Task: estimate the r2SCAN+rVV10 result for the reaction Zn-O + H2O → Zn-OH + H-O of one molecule with one Zn-O bond in amorphous InGaZnO4 (at one 1.97 Å bond picked for a low transition state, with the attacked Zn bonded to 4 O, and the leaving O to 2 Zn and 2 In at angles of 84°, 113° and 166° to the bond, with the molecule beside it, before it reacts) (remark: a learned potential made the glass; other bonds change too).
Answer: distance from the attacked Zn to the leaving O 1.97 Å, distance from the attacked Zn to the molecule's O 2.79 Å, distance from the molecule's O to the transferred H 0.99 Å and distance from the leaving O to the transferred H 2.84 Å

Task: estimate the r2SCAN+rVV10 result for a bilayer of MoSSe (S-Mo-Se from the bottom) on MoSSe (Se-Mo-S from the bottom) with its upper layer shifted 1/6 of the cell's long diagonal from AbA AbA stacking (sites lettered from the bottom, anions in capitals, AbA BcB is at 1/3) (remark: not checked against measurements).
Answer: energy relative to AbA BcB stacking 47.63 meV per unit cell, interlayer spacing between the facing atomic planes 3.438 Å and electrostatic potential step (vacuum above minus below) -10.6 mV

Q: What does ωB97M-V/SMD//B3LYP-D4 with no outer waters give for Ga(NCS)(H2O)5²⁺ (aq) (octahedral, singlet, ligand bound by 1 N; ligand, in any protonation state: thiocyanate)?
A: The Wiberg bond order from Ga to the ligand's N is 0.58, the lowest Wiberg bond order from Ga to water is 0.38 and the highest Wiberg bond order from Ga to water is 0.39.

Q: What does r2SCAN+rVV10 give for one He atom in carbon-doped oxide (SiCOH) with two CH3 for every three Si (amorphous Si27C18O45H54 model) (transition-state structure in one cell's limiting constriction, whose centre lies 2.15 Å from the nearest atom of the undistorted network, shortest contact 2.47 Å from guest He to host H) (remark: the glass is a bond-switching model; the gas only turns or shifts at the saddle; a lower path may be missing)?
A: The harmonic wavenumber of the guest with the glass held still (highest mode) is 130 cm-1 and the harmonic wavenumber of the guest with the glass held still (2nd highest mode) is 110 cm-1.